[r2SCANh] lanthanum gallium garnet [Ia-3d]: net magnetization = 0.0 μ_B/atom
[r2SCAN+rVV10] ZnSiSe3 [Cm]: net magnetization = 0.0 μ_B/atom